{"compound": "amorphous phase of In-Ga-Zn-O with 3:2:1 cation stoichiometry", "system": "Ga atom (bonded to 4 O; 3.47 Å from the defect) at an O vacancy (charge 0; the missing O was bonded to 3 In; nearest metals In at 1.7 Å, In at 2.0 Å, In at 2.3 Å, Ga at 3.0 Å and Ga at 3.5 Å)", "method": "LAK on r²SCAN geometries", "remark": "such values missed their lab check; a learned potential made the glass", "⁷¹Ga C_Q [MHz]": 21.2}
{"compound": "amorphous phase of In-Ga-Zn-O with 2:3:1 cation stoichiometry", "system": "O atom (bonded to 1 In and 2 Ga; to 2 In and 2 Ga without the defect; 3.36 Å from the defect) at an O vacancy (charge +2; the missing O was bonded to 2 In and 2 Ga; nearest metals Ga at 2.2 Å, In at 2.4 Å, In at 2.5 Å, Ga at 3.0 Å and Ga at 3.3 Å)", "method": "LAK on r²SCAN geometries", "remark": "such values missed their lab check; a learned potential made the glass", "nuclear quadrupole coupling constant C_Q of ¹⁷O [MHz]": -2.52}